Calculated properties

BaZnOS [P3m1], (11-20) surface, 8.0 Å film
functional: HSE06
specific surface energy: 0.47 J m⁻²

CaYPd4Al2 [P-6m2, No. 187], (11-20) surface, thickness t = 10.8 Å
functional: SevenNet-0 (machine-learned potential)
specific surface energy: 1.04 J m⁻²